1. SnB2O5 [P21/c, monoclinic]: r²SCAN volumetric mass density 5.39 g/cc, energy relative to competing phases 77 meV per atom, atomisation energy per atom 5.94 eV/atom
2. Lu4Ge3 [I-43d, cubic]: r²SCAN volumetric mass density 9.63 g/cc, energy relative to competing phases -18 meV per atom, atomisation energy per atom 5.06 eV/atom, DOS(EF) 0.07 per eV per atom
3. CaCuSe4O10 [P-1]: r2SCAN+U+rVV10 volumetric mass density 4.11 g/cc, energy relative to competing phases 38 meV per atom
4. Ta3Zn2Tl3O14 [R-3m, rhombohedral]: r2SCAN+rVV10 volumetric mass density 9.20 g/cc, energy relative to competing phases 61 meV per atom, atomisation energy per atom 5.47 eV/atom
5. Th3As4 [Pnma, orthorhombic]: r2SCAN+rVV10 volumetric mass density 8.78 g/cc, energy relative to competing phases 164 meV per atom, atomisation energy per atom 5.87 eV/atom, DOS(EF) 0.07 per eV per atom
6. NiCu2O4 [C2/c, monoclinic]: r2SCAN+U+rVV10 volumetric mass density 6.19 g/cc, energy relative to competing phases 72 meV per atom
7. Ti6SrBa3HO13 [Cmmm, orthorhombic]: r²SCAN volumetric mass density 5.51 g/cc, energy relative to competing phases 42 meV per atom, atomisation energy per atom 6.22 eV/atom, DOS(EF) 0.14 per eV per atom
8. MgRb2I2Cl2 [I4/mmm, tetragonal]: r2SCAN+rVV10 volumetric mass density 3.74 g/cc, energy relative to competing phases -11 meV per atom, atomisation energy per atom 3.23 eV/atom
9. AlNiNb [F-43m, cubic]: r²SCAN volumetric mass density 6.25 g/cc, energy relative to competing phases 96 meV per atom, atomisation energy per atom 5.30 eV/atom
10. Ga3Pt4Cs [P4/mmm, tetragonal]: r2SCAN+rVV10 volumetric mass density 10.95 g/cc, energy relative to competing phases 88 meV per atom, atomisation energy per atom 4.77 eV/atom, DOS(EF) 0.21 per eV per atom
11. Ti5Pb18TeO36 [Cm, monoclinic]: r2SCAN+rVV10 volumetric mass density 8.21 g/cc, atomisation energy per atom 4.74 eV/atom
12. Re24CuB32 [P-3m1], no spin: r²SCAN volumetric mass density 14.15 g/cc, atomisation energy per atom 6.99 eV/atom, DOS(EF) 0.234 per eV per atom
13. Ca2HfRh4Al [I4/mmm]: r²SCAN volumetric mass density 8.37 g/cc, energy relative to competing phases 47 meV per atom, atomisation energy per atom 5.22 eV/atom, DOS(EF) 0.34 per eV per atom
14. TiB [P63/mmc, hexagonal]: r²SCAN volumetric mass density 4.41 g/cc, atomisation energy per atom 6.24 eV/atom, DOS(EF) 0.428 per eV per atom; vs experiment: TiB (Pnma): density 4.5 g/cm³, cohesive energy 6.05 eV per atom (298 K)
15. BaLaTi4As4O2 [P4/mmm]: r²SCAN volumetric mass density 5.83 g/cc, energy relative to competing phases 61 meV per atom, atomisation energy per atom 5.29 eV/atom, DOS(EF) 0.52 per eV per atom
16. MgLiBN2 [I-4m2, tetragonal]: r²SCAN volumetric mass density 1.85 g/cc, energy relative to competing phases -22 meV per atom, atomisation energy per atom 4.89 eV/atom; vs experiment: MgLiBN2 (tetragonal): density 1.81 g/cm³ (X-ray density)